DFT results

Compound, Space group, Functional, Result
Cu₂Ni₃, R3̄m, r2SCAN meta-GGA, Ni 3d partial density of states at the Fermi level per eV per Ni atom 0.87; Cu 3d partial density of states at the Fermi level per eV per Cu atom 0.11
C₁₀H₁₄N₂O₄Se, P2₁, r2SCAN+rVV10, electric field gradient Vzz at Se -58.4 ×10²¹ V/m²; EFG asymmetry parameter η at the Se site 0.49